Calculated properties

Li2HfO3 (space group Immm) / MACE-MPA-0 (machine-learned potential) / energy relative to the C2/c order: 7.745 meV/atom